OsIrS4 in #10 / rVV10 / atomic volume: 18.3 Å³ per atom
InAuS3 in #9 / DFT-PBEsol / atomic volume: 23.1 Å³ per atom